Simulation summary

Calculations on a Li_Ag center in AgCu5Zn4 (P4/mmm) (1/4 substitution) with AM05 yield a D(E) averaged from about 0.4 eV below to about 0.4 eV above EF of 0.263 states/eV per atom.